* tin adatom on iridium (111): transition-state theory on PBEsol with r²SCAN+rVV10's prefactor (remark: the same calculation in r2SCAN+rVV10 missed its lab check on barriers) rate per path of hopping in the easiest direction (25 °C) 1.2e+10 s⁻¹, rate per path of hopping in the easiest direction (100 °C) 3.2e+10 s⁻¹
* a single Si adatom on Ta(100): transition-state theory on PBEsol with r²SCAN+rVV10's prefactor (remark: the same calculation in r2SCAN+rVV10 missed its lab check on barriers) rate per path of hopping in the easiest direction (25 °C) 1.8e-27 s⁻¹, rate per path of hopping in the easiest direction (100 °C) 1.7e-19 s⁻¹, rate per path of hopping in the easiest direction (250 °C) 2e-10 s⁻¹, rate per path of hopping in the easiest direction (400 °C) 2.2e-05 s⁻¹
* single Y_ad on clean W2N(001) (β-Mo2N type, tetragonal): transition-state theory on r²SCAN+rVV10 with rev-vdW-DF2's prefactor (remark: this method missed its lab check on barriers; the slab's magnetism may be an artefact; the surface is metastable, as it has a lower form) rate per path of hopping in the easiest direction (25 °C) 0.00012 s⁻¹, rate per path of hopping in the easiest direction (100 °C) 0.21 s⁻¹, rate per path of hopping in the easiest direction (250 °C) 1100 s⁻¹, rate per path of hopping in the easiest direction (400 °C) 120000 s⁻¹
* palladium adatom on rhodium (100): transition-state theory on RPBE with r²SCAN+rVV10's prefactor (remark: the same calculation in r2SCAN+rVV10 missed its lab check on barriers) rate per path of hopping in the easiest direction (25 °C) 17 s⁻¹, rate per path of hopping in the easiest direction (100 °C) 3000 s⁻¹, rate per path of hopping in the easiest direction (250 °C) 1.1e+06 s⁻¹, rate per path of hopping in the easiest direction (400 °C) 3e+07 s⁻¹
* single Ge adatom on F-terminated Si(111) (one F per surface Si atom): transition-state theory on PBEsol with r²SCAN+rVV10's prefactor (remark: the same calculation in r2SCAN+rVV10 missed its lab check on barriers; the adatom is metastable, as it's lower once it enters or rearranges the surface; an idealized termination) rate per path of hopping in the easiest direction (25 °C) 9.4e+08 s⁻¹, rate per path of hopping in the easiest direction (100 °C) 4.2e+09 s⁻¹, rate per path of hopping in the easiest direction (250 °C) 2.4e+10 s⁻¹, rate per path of hopping in the easiest direction (400 °C) 6.1e+10 s⁻¹
* indium adatom on niobium (110): transition-state theory on RPBE with r²SCAN+rVV10's prefactor (remark: the same calculation in r2SCAN+rVV10 missed its lab check on barriers; only a scale, as the barrier is under 3 kT) rate per path of hopping in the easiest direction (100 °C) 1e+11 s⁻¹, rate per path of hopping in the easiest direction (250 °C) 2e+11 s⁻¹, rate per path of hopping in the easiest direction (400 °C) 3e+11 s⁻¹
* lead adatom on palladium (111): transition-state theory on PBEsol (remark: the same calculation in r2SCAN+rVV10 missed its lab check on barriers; only a scale, as the barrier is under 3 kT) rate per path of hopping in the easiest direction (250 °C) 1e+11 s⁻¹, rate per path of hopping in the easiest direction (400 °C) 1.7e+11 s⁻¹
* isolated Zr adatom on O-terminated TiN(111) (a full O monolayer in place of the next N layer): transition-state theory on r²SCAN+rVV10 (remark: this method missed its lab check on barriers; an idealized termination) rate per path of hopping in the easiest direction (25 °C) 1.6e-07 s⁻¹, rate per path of hopping in the easiest direction (100 °C) 0.0013 s⁻¹, rate per path of hopping in the easiest direction (250 °C) 40 s⁻¹, rate per path of hopping in the easiest direction (400 °C) 12000 s⁻¹
* single O adatom on bare CoSi2(111), ending in a Si-Co-Si trilayer: transition-state theory on RPBE with r²SCAN+rVV10's prefactor (remark: the same calculation in r2SCAN+rVV10 missed its lab check on barriers) rate per path of hopping in the easiest direction (25 °C) 69000 s⁻¹, rate per path of hopping in the easiest direction (100 °C) 3e+06 s⁻¹, rate per path of hopping in the easiest direction (250 °C) 2.3e+08 s⁻¹, rate per path of hopping in the easiest direction (400 °C) 2.5e+09 s⁻¹
* bismuth adatom on hafnium (0001): transition-state theory on PBEsol (remark: the same calculation in r2SCAN+rVV10 missed its lab check on barriers) rate per path of hopping in the easiest direction (25 °C) 2.3e+10 s⁻¹
* single Ni atom adsorbed on the Cu(100) surface at a biaxial tensile strain of 3%: transition-state theory on RPBE with r²SCAN+rVV10's prefactor (remark: not checked against measurements) rate per path of hopping in the easiest direction (25 °C) 0.14 s⁻¹, rate per path of hopping in the easiest direction (100 °C) 73 s⁻¹, rate per path of hopping in the easiest direction (250 °C) 90000 s⁻¹, rate per path of hopping in the easiest direction (400 °C) 4.7e+06 s⁻¹
* adsorbed Mn monomer on compressively strained Al(111) (3%, biaxial): transition-state theory on PBEsol with r²SCAN+rVV10's prefactor (remark: not checked against measurements; only a scale, as the barrier is under 3 kT) rate per path of hopping in the easiest direction (25 °C) 5.9e+11 s⁻¹, rate per path of hopping in the easiest direction (100 °C) 7.7e+11 s⁻¹, rate per path of hopping in the easiest direction (250 °C) 1e+12 s⁻¹, rate per path of hopping in the easiest direction (400 °C) 1.2e+12 s⁻¹
* a single Pd adatom on monolayer MoTe2: transition-state theory on r²SCAN+rVV10 (remark: this method missed its lab check on barriers) rate per path of hopping in the easiest direction (25 °C) 13000 s⁻¹, rate per path of hopping in the easiest direction (100 °C) 670000 s⁻¹, rate per path of hopping in the easiest direction (250 °C) 6.2e+07 s⁻¹, rate per path of hopping in the easiest direction (400 °C) 7.6e+08 s⁻¹
* yttrium adatom on zinc (0001): transition-state theory on RPBE with r²SCAN+rVV10's prefactor (remark: the same calculation in r2SCAN+rVV10 missed its lab check on barriers) rate per path of hopping in the easiest direction (25 °C) 240 s⁻¹, rate per path of hopping in the easiest direction (100 °C) 28000 s⁻¹, rate per path of hopping in the easiest direction (250 °C) 6.1e+06 s⁻¹, rate per path of hopping in the easiest direction (400 °C) 1.2e+08 s⁻¹
* isolated Pt atom on a graphene sheet under 1.5% in-plane biaxial tensile strain: transition-state theory on PBEsol with r²SCAN+rVV10's prefactor (remark: the same calculation in r2SCAN+rVV10 missed its lab check on barriers) rate per path of hopping in the easiest direction (25 °C) 5e+09 s⁻¹, rate per path of hopping in the easiest direction (100 °C) 1.7e+10 s⁻¹, rate per path of hopping in the easiest direction (250 °C) 6.6e+10 s⁻¹
* a single W adatom on Au(111) under 1.5% of biaxial compression: transition-state theory on RPBE with r²SCAN+rVV10's prefactor (remark: not checked against measurements; the adatom is metastable, as it's lower once it enters or rearranges the surface; only a scale, as the barrier is under 3 kT) rate per path of hopping in the easiest direction (25 °C) 3.8e+11 s⁻¹, rate per path of hopping in the easiest direction (100 °C) 5.1e+11 s⁻¹, rate per path of hopping in the easiest direction (250 °C) 7.2e+11 s⁻¹, rate per path of hopping in the easiest direction (400 °C) 8.7e+11 s⁻¹